Calculated properties

Within DFT-PBEsol, Ta4GaC2As [P-6m2] (on the lattice of Ta4SnC2As) is found to have a mean density of states in a window of roughly ±0.2 eV centred on EF of 0.345 states/eV per atom.

CaYSeS [R3m] was studied in TM, where its mean density of states in a window of roughly ±0.2 eV centred on EF equals 0.349 states/eV per atom and its mean Fermi velocity ⟨vF⟩ equals 6.240 10⁵ m/s.

Within LDA+SOC, the hafnium zirconium platinum nitride HfZrPtN [P-6m2, No. 187] is found to have a mean density of states in a window of roughly ±0.2 eV centred on EF of 0.742 states/eV per atom.

TiNbN2 [Pmma] was studied in hybrid DFT (HSE06), where its mean density of states in a window of roughly ±0.2 eV centred on EF equals 0.342 states/eV per atom.

Within N12, As1 Ga4 Sb3 [P3m1, No. 156] is found to have a mean density of states in a window of roughly ±0.2 eV centred on EF of 0.035 states/eV per atom.

Within hybrid DFT (HSE06), IrRhSn4 [P4/mmm] is found to have a mean density of states in a window of roughly ±0.2 eV centred on EF of 0.273 states/eV per atom.

Within hybrid DFT (HSE06), B1 ZrC (under biaxial strain of +3% in the (110) plane, other dimensions fixed) is found to have a mean density of states in a window of roughly ±0.2 eV centred on EF of 0.106 states/eV per atom, a strain energy per atom of 40.45 meV per atom and an average in-plane stress (σxx + σyy)/2 (tensile > 0) of 15.67 GPa.

Ni3Si [Pm-3m] (+1% uniaxial strain along [110]) was studied in DFT-PBEsol, where its mean density of states in a window of roughly ±0.2 eV centred on EF equals 0.555 states/eV per atom, its mean Fermi velocity ⟨vF⟩ equals 1.508 10⁵ m/s, its strain energy per atom equals 0.981 meV per atom and its uniaxial stress (tension positive) equals 3.009 GPa.

Within HSE03, the Ni-Co-Sn compound NiCo2Sn2 [P3m1, No. 156] is found to have a mean density of states in a window of roughly ±0.2 eV centred on EF of 0.383 states/eV per atom, a G_Hill of 71.65 GPa, an isotropic Young's modulus in the Voigt–Reuss–Hill (VRH) scheme of 185.9 GPa, a second-order elastic constant C11 of 267.8 GPa, a second-order elastic constant C12 of 143.7 GPa and a second-order elastic constant C13 of 61.28 GPa.

the tantalum niobium tungsten carbide Ta3NbW2C3 [P3m1, No. 156] was studied in DFT (r2SCAN), where its mean density of states in a window of roughly ±0.2 eV centred on EF equals 0.323 states/eV per atom.

the Ba-Hf-Bi compound BaHfBi2 [R-3m, No. 166] (-1% (0001) biaxial strain) was studied in DFT (r2SCAN), where its mean density of states in a window of roughly ±0.2 eV centred on EF equals 0.191 states/eV per atom, its mean Fermi velocity ⟨vF⟩ equals 5.715 10⁵ m/s, its strain energy per atom equals 1.535 meV per atom and its average in-plane stress (σxx + σyy)/2 (tensile > 0) equals -0.730 GPa.

Ca2CoPt3 [R-3m] was studied in HISS (remark: not the ground state), where its mean density of states in a window of roughly ±0.2 eV centred on EF equals 0.345 states/eV per atom, its near-EF spin polarization equals 10.91 % and its largest local spin magnetic moment μ_spin equals 1.978 Bohr magnetons.

Within OFR2, PdNiTe4 [P2/m] (+2.25% shear strain between [001] and [010]) is found to have a mean density of states in a window of roughly ±0.2 eV centred on EF of 0.486 states/eV per atom.

Within r2SCAN+rVV10, Cd1 Se1 Sn1 Te1 [Pmc21, No. 26] is found to have a mean density of states in a window of roughly ±0.2 eV centred on EF of 0.130 states/eV per atom.

Hf1 Mo1 S3 Te1 [P3m1, No. 156] (2 GPa) was studied in HSE12s, where its mean density of states in a window of roughly ±0.2 eV centred on EF equals 0.434 states/eV per atom.

the Ru-Cu-Ag compound RuCu2Ag [F-43m, No. 216] was studied in TPSS, where its mean density of states in a window of roughly ±0.2 eV centred on EF equals 1.169 states/eV per atom, its mean Fermi velocity ⟨vF⟩ equals 1.736 10⁵ m/s, its near-EF spin polarization equals -70.44 % and its largest local spin magnetic moment μ_spin equals 1.345 Bohr magnetons.

the Ca-Hf-Ir compound CaHf2Ir2 [I4/mmm, No. 139] (using the CaNb2Ir2 cell parameters) was studied in optB88-vdW, where its mean density of states in a window of roughly ±0.2 eV centred on EF equals 0.686 states/eV per atom.

the platinum aluminum oxide PtAlO2 [R-3m, No. 166] was studied in hybrid DFT (HSE06), where its mean density of states in a window of roughly ±0.2 eV centred on EF equals 0.062 states/eV per atom, its G_Hill equals 127.9 GPa, its isotropic Young's modulus in the Voigt–Reuss–Hill (VRH) scheme equals 326.3 GPa, its second-order elastic constant C11 equals 405.7 GPa, its second-order elastic constant C12 equals 138.3 GPa and its second-order elastic constant C13 equals 94.70 GPa.

Within r2SCAN+D3(BJ)-ATM, the tantalum tungsten molybdenum phosphide TaWMo2P4 [Pmm2, No. 25] is found to have a mean density of states in a window of roughly ±0.2 eV centred on EF of 0.417 states/eV per atom.

Within DFT (r2SCAN), NbPd6Sn [P4/mmm] is found to have a mean density of states in a window of roughly ±0.2 eV centred on EF of 0.531 states/eV per atom.

Within hybrid DFT (HSE06), the Ba-Pd-Al compound BaPd2Al [P63/mmc, No. 194] is found to have a mean density of states in a window of roughly ±0.2 eV centred on EF of 0.329 states/eV per atom.

Within SCAN, Ti2Mo [Cmcm] is found to have a mean density of states in a window of roughly ±0.2 eV centred on EF of 1.207 states/eV per atom.

Within hybrid DFT (HSE06), MgZrAuZn [F-43m] is found to have a mean density of states in a window of roughly ±0.2 eV centred on EF of 0.354 states/eV per atom and a mean Fermi velocity ⟨vF⟩ of 6.627 10⁵ m/s.

Within DFT-PBEsol, Ga [Cmcm] (at 12 GPa) is found to have a mean density of states in a window of roughly ±0.2 eV centred on EF of 0.315 states/eV per atom.